At the DFT (r2SCAN) level, Cu2InTeS2 (space group Cc) (remark: metallic, and in good metals electrons carry most of the heat) shows a Pugh ratio (K/G) of 3.25, a compressional wave velocity of 4.23 km/s, a transverse elastic wave velocity vt of 1.98 km/s, a Debye-averaged speed of sound of 2.22 km/s, a Debye temperature of 235 K and a minimum lattice thermal conductivity κ_min of 0.57 W m-1 K-1. According to DFT (r2SCAN), orthorhombic Ba3 Ga4 (space group Immm) has an ωp of 2.01 eV, a root mean square (RMS) electron velocity on the Fermi surface of 2.47 ×10⁵ m/s, a bulk resistivity × electron mean free path of 32.9 ×10⁻¹⁶ Ω m², a smallest principal plasma frequency of 0.83 eV, a plasma frequency along the direction where it is highest of 2.81 eV and a ρ × λ (best axis) of 16.4 ×10⁻¹⁶ Ω m². At the r2SCAN+U level, monoclinic Cl8 Na2 Ti3 (space group C2/m) shows an elastic modulus c46 of -1.7 GPa. At the DFT (r2SCAN) level, orthorhombic Ba2 O5 Ta1 (space group Pnma) shows a volume of 16.0 Å3/atom. According to hybrid DFT (HSE06), monoclinic Ca1 Mn1 O8 S2 (space group C2/m) has a magnitude of the largest Mn magnetic moment within atomic spheres of 4.25 μ_B. At the DFT (r2SCAN) level, monoclinic Cl2 Cs1 O3 Se1 Tm1 (space group P2₁/c) shows a minimum Se–O interatomic distance of 1.67 angstrom, a minimum Tm–O interatomic distance of 2.24 angstrom, a minimum Tm–Cl interatomic distance of 2.60 angstrom and a minimum Cs–O interatomic distance of 3.22 angstrom. According to r2SCAN+U+rVV10, monoclinic Cl6 Mn1 Rb3 (space group P2₁/c) has a minimum Mn–Cl interatomic distance of 2.31 angstrom and a minimum Rb–Cl interatomic distance of 3.09 angstrom. At the DFT (r2SCAN) level, trigonal C2 Ti1 V3 Zn2 (space group P3m1) shows an unscreened free-carrier plasma energy ħω_p of 2.54 eV, a lowest bare plasma energy over all polarisations of 2.04 eV, an energy of the lowest plasmon mode of 14.23 eV, a solar absorptance αs (opaque) of 45 %, a luminous transmittance T_lum for a 10 nm thin film of 23 % and a spectral extent of optical hyperbolicity of 0.00 eV.